DFT results

Formula & System & Method & Strain energy per atom [meV per atom] & Mean normal membrane stress (tension positive) [N/m] \\
\hline
HfSSe & freestanding sheet, isotropic in-plane strain of +1.6% & r²SCAN & 5.761 & 1.481 \\